DFT results

When trigonal diniobium carbide in P-3m1, No. 164 is calculated with r2SCAN meta-GGA, the r2SCAN product λ⟨ω²⟩ of EPC constant and mean square phonon frequency is 241 meV² and the logarithmic average phonon frequency ω_log is 21.6 meV.

When NdGaC in C2/m is calculated with r2SCAN meta-GGA, the r2SCAN product λ⟨ω²⟩ of EPC constant and mean square phonon frequency is 364 meV² and the α²F-weighted log-average phonon energy from r2SCAN is 19.7 meV.

When orthorhombic Sc3CO2 in Immm, No. 71 is calculated with r2SCAN meta-GGA, the r2SCAN product λ⟨ω²⟩ of EPC constant and mean square phonon frequency is 684 meV² and the α²F-weighted log-average phonon energy from r2SCAN is 44.3 meV.

We ran r2SCAN meta-GGA on tetragonal CaRu2Si2 in I4/mmm, No. 139 and found that its r2SCAN product λ⟨ω²⟩ of EPC constant and mean square phonon frequency is 136 meV² and its α²F-weighted log-average phonon energy from r2SCAN is 22.2 meV.

We ran r2SCAN meta-GGA on Y3HgS in Pnma and found that its r2SCAN product λ⟨ω²⟩ of EPC constant and mean square phonon frequency is 64 meV² and its α²F-weighted log-average phonon energy from r2SCAN is 10.6 meV.

We ran r2SCAN meta-GGA on orthorhombic Lu3Os in Pnma, No. 62 and found that its r2SCAN product λ⟨ω²⟩ of EPC constant and mean square phonon frequency is 34 meV² and its α²F-weighted log-average phonon energy from r2SCAN is 8.6 meV.

We ran r2SCAN meta-GGA on cubic Laves phase LuAl2 in Fd-3m and found that its r2SCAN product λ⟨ω²⟩ of EPC constant and mean square phonon frequency is 216 meV² and its logarithmic average phonon frequency ω_log is 20.0 meV.

We ran r2SCAN meta-GGA on LuPtSn in P-62m and found that its r2SCAN product λ⟨ω²⟩ of EPC constant and mean square phonon frequency is 30 meV² and its α²F-weighted log-average phonon energy from r2SCAN is 8.5 meV.

When rhombohedral Ho3Pt4 in R-3, No. 148 is calculated with r2SCAN meta-GGA, the r2SCAN product λ⟨ω²⟩ of EPC constant and mean square phonon frequency is 25 meV², the α²F-weighted log-average phonon energy from r2SCAN is 7.6 meV and the depairing current density Jd of the defect-free crystal is 0.00 MA/cm².

When monoclinic V5C2 in C2/c, No. 15 is calculated with r2SCAN meta-GGA, the r2SCAN product λ⟨ω²⟩ of EPC constant and mean square phonon frequency is 339 meV², the α²F-weighted log-average phonon energy from r2SCAN is 27.0 meV and the depairing current density Jd of the defect-free crystal is 0.00 MA/cm².

When tetragonal MgPd in P4/mmm, No. 123 is calculated with r2SCAN meta-GGA, the r2SCAN product λ⟨ω²⟩ of EPC constant and mean square phonon frequency is 75 meV², the α²F-weighted log-average phonon energy from r2SCAN is 10.7 meV and the thermodynamic critical magnetic field at 0 K is 0 mT.

When trigonal V3WAl2C2 in P3m1, No. 156 is calculated with r2SCAN meta-GGA, the r2SCAN product λ⟨ω²⟩ of EPC constant and mean square phonon frequency is 540 meV² and the α²F-weighted log-average phonon energy from r2SCAN is 30.8 meV.

We ran r2SCAN meta-GGA on ZrSi2-type hafnium disilicide and found that its r2SCAN product λ⟨ω²⟩ of EPC constant and mean square phonon frequency is 229 meV² and its logarithmic average phonon frequency ω_log is 23.9 meV.

When rock-salt ZrC in Fm-3m is calculated with r2SCAN meta-GGA, the r2SCAN product λ⟨ω²⟩ of EPC constant and mean square phonon frequency is 474 meV² and the α²F-weighted log-average phonon energy from r2SCAN is 40.9 meV.

When hexagonal HoHfB4 in P6/mmm, No. 191 is calculated with r2SCAN meta-GGA, the r2SCAN product λ⟨ω²⟩ of EPC constant and mean square phonon frequency is 799 meV² and the α²F-weighted log-average phonon energy from r2SCAN is 37.9 meV.

We ran r2SCAN meta-GGA on orthorhombic Sc3AgS in Pnma, No. 62 and found that its r2SCAN product λ⟨ω²⟩ of EPC constant and mean square phonon frequency is 133 meV² and its α²F-weighted log-average phonon energy from r2SCAN is 15.4 meV.